Simulation summary

Crystal; System; Functional; Remark; Diagonal component of the isotropic elastic dipole tensor, P11 = P22 = P33 (positive for lattice expansion) [eV]
face-centered cubic Ag; Hf_{Ag}; PBEsol; this method missed its lab check; 3.0